A thin film exposing the (001) face of Co₂Pt (~11 Å thick, outermost Co replaced by Fe) was studied in mBEEF, where its DOS within ~0.2 eV of EF equals 0.804 states/eV per atom and its maximum local spin moment equals 3.234 μB.
A B_{Al} center in Sc₃InAl₂N₆ (space group Pmmm) (on 1 of 8 sublattice sites) was studied in MACE-MPA-0 (machine-learned potential), where its substitution energy E_sub equals 2.5 eV.
Within r²SCAN, a (010)-oriented Pd₂B surface (space group Pnnm) (7.6 Å thin film) is found to have an E_vac − EF of 4.5 eV.
Within r2SCAN+rVV10, the (110) surface of MgSc2Fe (space group P4/mmm) (6.6 Å film) (remark: doubtful: the cells may be in different spin or electronic states, so their differences needn't come from the stated change) is found to have a specific surface energy of 1.7 J/m².
An Asᵢ⁰ center in Ga₆Al₂N₅As₃ (space group P1) (pure-element reservoirs, 32-atom supercell) was studied in r²SCAN, where its defect formation energy equals 3.3 eV.
Within rVV10, a Bi_{S} center in stannic sulfide (SnS₂) (space group C2/m) (on 1 of 24 sublattice sites) is found to have a total magnetic moment per cell of 1 μB and a maximum local spin moment of 0.354 μB.
Within HSE, a Sc_{La}⁰ center in LaScAgGa (space group F4̄3m) (pure-element reservoirs, 32-atom supercell) (remark: doubtful: it includes the strain energy of another functional's geometry) is found to have a defect formation energy of -0.1 eV.
Within r²SCAN, a (112̄0)-oriented LaHg₂ surface (space group P6/mmm) (10.0 Å thin film) is found to have a specific surface energy of 0.9 J/m².
Within r²SCAN, a (101̄0)-oriented BaIr surface (space group P6₃/mmc) (11.3 Å thin film) (remark: doubtful: the cells may differ in a second way, such as a distortion that only some of them made, so their differences needn't come from the stated change) is found to have a specific surface energy of 0.8 J/m².
MgLaYAg (space group P4mm) was studied in GGA-PBEsol, where its ΔHf equals -0.2 eV per atom.
Within GGA-PBEsol, a Se_{B} center in Pt₃B (space group P6₃22) (on 1 of 6 sublattice sites) is found to have a DOS within ~0.4 eV of EF of 0.506 states/eV per atom.
Within MVS, Pb substituting for In (next to 4 Ca, 2 Ga and 6 In) in Ca2In5Ga (space group I4/mmm) (1 in 20) is found to have a DOS within ~0.4 eV of EF of 0.429 states/eV per atom.